Computed values

LiAsF₆·3H₂O (P6₃mc) by r2SCAN -> r2SCAN-calculated gap in the absence of spin-orbit effects 4.84 eV
ZrMnSb2 (P-3m1) by r2SCAN -> ρλ product along the least favorable axis 20.6 ×10⁻¹⁶ Ω m², current spin polarisation P 29 %